First-principles data

compound & space group & case & experiment & theory & E_vac − EF [eV] \\
\hline
hcp yttrium(10-11) surface & - & Y termination above Y & Y (P63/mmc): work function = 3.23 eV & r²SCAN & 3.14 \\
Pd4S & P-421c & (001) surface, ending in half a plane of S over 2 Pd & - & r²SCAN & 5.03 \\
SrAuZn₃(001) surface & I4mm, tetragonal & a half layer of Zn termination above Sr & - & r²SCAN & 3.53 \\
mu-phase Ta₇Fe₆(0001) surface & - & Ta termination above Ta and Ta & - & r²SCAN & 4.33 \\